Simulation summary

PET-OMAD-S (machine-learned potential) run on Ba2RuH6 in Fm-3m finished: G_VRH = 20.00 GPa, isotropic Young's modulus in the Voigt–Reuss–Hill (VRH) scheme = 51.80 GPa, single-crystal elastic constant C11 = 75.48 GPa, single-crystal elastic constant C12 = 25.51 GPa, single-crystal elastic constant C44 = 17.22 GPa, isotropic Poisson ratio (VRH) = 0.295